Simulation summary

beryllonite (NaBePO4) (P21/c) by BLYP -> formation energy per atom -2.54 eV atom⁻¹
rock-salt BaS by vdW-DF-cx -> lattice constant a 6.343 angstrom; vs expt.: a = 6.39 Å (rock salt)
galena (PbS) (Fm-3m) by r2SCANh -> calculated band gap Eg 1.01 eV; vs expt.: band gap 0.42 eV (NaCl type, 300 K, direct)
BaZnOS (Cmcm), on the r2SCAN structure by DD-RSH-CAM with spin-orbit coupling -> calculated direct gap Eg^dir 4.54 eV